Computed values

[r2SCAN with HSE06 band edges] CdSiAsP (Cc, No. 9): p-type doping limit above the VBM = -0.17 eV, n-type doping limit (E_CBM − EF) = 0.13 eV
[r2SCAN with HSE06 band edges] Ag2HgGeS4 (I-42m, No. 121): p-type doping limit above the VBM = 0.39 eV, n-type doping limit (E_CBM − EF) = 0.08 eV